r²SCAN run on In4AlGaP6 (space group P1) (remark: doubtful: it includes the strain energy of another functional's geometry) finished: formation energy from the elements = -0.44 eV atom⁻¹